First-principles data

| Crystal | Symmetry | Method | Remark | Result |
|---|---|---|---|---|
| KIBr₂ | R3̄m, rhombohedral | PBEsol | - | c11 8.14 GPa; c12 6.72 GPa; c13 8.52 GPa; c33 21.78 GPa; c44 0.17 GPa |
| Pb2ScBiO6 | R-3 | PBEsol | doubtful: the cell is unstable against strain in DFT | c11 178.9 GPa; c12 144.8 GPa; c13 63.31 GPa; c33 142.0 GPa; c44 -31.68 GPa |
| TiTa₅Ge₃ | R3, rhombohedral | PBEsol | doubtful: the cell is unstable against strain in DFT | c11 177.4 GPa; c12 149.8 GPa; c13 152.4 GPa; c33 250.0 GPa; c44 67.97 GPa |
| TaRhCuGa | F-43m | PBEsol | doubtful: the cell is unstable against strain in DFT | c11 197.5 GPa; c12 217.2 GPa; c44 79.37 GPa |